First-principles data

compound	symmetry	case	functional	remark	E_vac − E_F [eV]
CSiV₃(110) surface	Cmcm	5.8 Å film	r²SCAN+rVV10	-	3.81
Ta-Ru-Fe compound TaRu₂Fe	Fm-3m	(110) surface plane, 8.6 Å film	GGA-PBEsol	-	4.81
niobium cobalt germanide (Nb₂Co₃Ge)	P6₃/mmc	(10-10) surface plane, 12.6 Å film	r²SCAN	-	4.29
rhodium aluminum boride (Rh₆Al₂B)	Fm-3m	(111) surface plane, 13.5 Å film	r²SCAN	-	4.87
ordered W₀.₅Mo₀.₅Pt₂(110) surface	P4/mmm	3.9 Å film	rev-vdW-DF2	-	5.29
Hf4BiAsP2	P-6m2	(11-20) surface, 7.5 Å film	GGA-PBEsol	-	4.12
Ta-Nb-W compound Ta₂NbW₃	Cmmm	(010) surface plane, 6.8 Å film	GGA-PBEsol	-	4.80
Zr-Au-Ga compound ZrAu₂Ga	Fm-3m	(110) surface plane, 7.0 Å film	GAM	-	4.33
MnGaSn	I4/mmm	(001) surface, 18.3 Å film	r²SCAN	doubtful	4.75
Pd4CuAl3	P4/mmm	(110) surface, 10.7 Å film	r²SCAN+SOC	-	4.77
La3CoAl3Sn2	P-62m	(10-10) surface, 19.2 Å film	GGA-PBEsol	-	3.23
Pt-Ni-Cu compound PtNiCu₃	Imm2	(010) surface plane, 3.5 Å film	r²SCAN+rVV10	-	4.81
Ta-Nb-Al compound TaNb₂Al	P4/mmm	(110) surface plane, 11.9 Å film	DFT-LDA	-	4.91
Y-Au-Ga compound YAu₃Ga₂	C2/m	(100) surface plane, 15.2 Å film	GGA-PBEsol	-	4.55
magnesium nickel silicide (MgNiSi)	Pnma	(010) surface plane, 4.0 Å film	HSE	-	3.68
Hf2TiC2	C2/m	(100) surface, 9.5 Å film	vdW-DF3-opt1	-	3.41
titanium tantalum boride (TiTaB₃)	Cmcm	(001) surface plane, 10.7 Å film	r²SCAN+SOC	-	4.36
Au-Ga-Al compound Au₃Ga₂Al	Pmmn	(001) surface plane, 15.7 Å film	r²SCAN+SOC	-	4.22
ZrTa8Nb2	-	(001) film, about 7 Å thick (on the ordered crystal's own axes)	GGA-PBEsol	-	3.94
Ba-Pb compound BaPb₃	R-3m	(0001) surface plane, 14.3 Å film	GGA-PBEsol	-	3.21
rhenium gallium silicide (ReGaSi)	P4/nmm	(110) surface plane, 6.7 Å film	HSE	-	4.21
Sr-Zn-In-Ga compound SrZn₂InGa	Imm2	(010) surface plane, 8.7 Å film	HSE	-	3.60
Au-Ag-Zn compound Au₈AgZn₆	R-3	(10-11) surface plane, 11.9 Å film	r²SCAN+SOC	doubtful: the cells may differ in a second way, such as a distortion that only some of them made, so their differences needn't come from the stated change	4.45
Sr-Sn-Bi compound Sr₂Sn₂Bi	-	(110)-cut slab, about 9 Å thick (on the ordered crystal's own axes), with In for the outermost Sn	r²SCAN	-	3.06
Hf-Ir-Cu-Al compound HfIrCuAl	F-43m	(110) surface plane, 8.8 Å film	HSE	-	4.12
Ti-Nb-Ru compound TiNb₂Ru₃	P-3m1	(10-10) surface plane, 15.2 Å film	HISS	doubtful: the cells may differ in a second way, such as a distortion that only some of them made, so their differences needn't come from the stated change	3.53
Pd-In compound Pd₃In	P6₃/mmc	(0001) surface plane, 6.8 Å film	DFT-LDA	doubtful	5.17
Mg-Sc-Au compound MgScAu₂	P6₃/mmc	(11-20) surface plane, 11.3 Å film	optPBE-vdW	-	4.11
Mg-Rh-Cu-Sn compound MgRhCuSn	F-43m	(110) surface plane, 6.7 Å film	GGA-PBEsol	-	4.35
Ru-Rh-Pd compound RuRh₂Pd	P4/mmm	(110) surface plane, 5.7 Å film	r²SCAN+SOC	-	4.92
Mg-Pt-In compound MgPt₂In	I4/mmm	(100) surface plane, 10.4 Å film	HISS	-	4.12
Au5Ag6Zn	Immm	(001) surface, 12.0 Å film	r²SCAN	-	4.53